SiBrCH3 adsorbed on Si-terminated TaSi2(10-12) was studied in RPBE//rev-vdW-DF2 (remark: the same calculation in rev-vdW-DF2 missed its lab check), where its ΔE$_f$ [CH$_4$(g)/SiH$_4$(g)/HBr(g)/H$_2$(g) reference] equals -0.48 eV.

the CH$_2$OH adsorbate on Ru(10$\bar{1}$5) was studied in RPBE//rev-vdW-DF2 (remark: the same calculation in rev-vdW-DF2 missed its lab check), where its formation energy E$_f$ with respect to gaseous CH$_4$, H$_2$O and H$_2$ equals 1.15 eV.